Calculated properties

Formula  Space group  measured  Method  Result
CoMn2N3  Imm2  -  r2SCAN meta-GGA  density 5.49 g/cm³; energy above competing phases 76 meV/atom; cohesive energy 4.58 eV/atom; states at Fermi level 0.48 per eV per atom
Ag3 Cl3 Ru4 Te8  Pmn2_1  -  r2SCAN meta-GGA  density 7.60 g/cm³; energy above competing phases 47 meV/atom; cohesive energy 3.53 eV/atom
GaAlSiO4  Pna21  -  r2SCAN meta-GGA  density 3.10 g/cm³; energy above competing phases 122 meV/atom; cohesive energy 5.82 eV/atom
K6Cd3V4S16  I-43d  -  r2SCAN meta-GGA  density 2.75 g/cm³; energy above competing phases 27 meV/atom; cohesive energy 3.69 eV/atom
half-Heusler MgCuSb  -  -  r2SCAN meta-GGA  density 5.89 g/cm³; energy above competing phases -52 meV/atom; cohesive energy 3.05 eV/atom; states at Fermi level 0.11 per eV per atom
Fe9 Te8  Fm-3m  -  r2SCAN meta-GGA  density 6.35 g/cm³; energy above competing phases 108 meV/atom; cohesive energy 3.56 eV/atom; states at Fermi level 0.46 per eV per atom
sodium holmium tetrafluoride (NaHoF4)  C2/c  -  r²SCAN0  density 5.66 g/cm³
Sb2 Sr1 Zn2  Pnma  -  r²SCAN+rVV10  density 5.90 g/cm³; cohesive energy 2.76 eV/atom
KBaMn3GaAs4  P2  -  r2SCAN meta-GGA  density 5.00 g/cm³; cohesive energy 3.46 eV/atom
cubic aluminium nitride  F-43m  AlN (2H, P63mc): density = 3.26 g/cm³; AlN (P63mc): cohesive energy = 266.96 kcal/mol (enthalpy of atomisation at 298.15 K)  r2SCAN meta-GGA  density 3.27 g/cm³; energy above competing phases 24 meV/atom; cohesive energy 5.81 eV/atom
In6 Pb4 Zn1  I4/mmm  -  r2SCAN meta-GGA  density 8.51 g/cm³; energy above competing phases 24 meV/atom; cohesive energy 2.45 eV/atom; states at Fermi level 0.46 per eV per atom
Cs2 I4 Nd2 O6 Se1 Te1  Pm  -  HSE06 hybrid DFT  density 4.88 g/cm³; energy above competing phases 75 meV/atom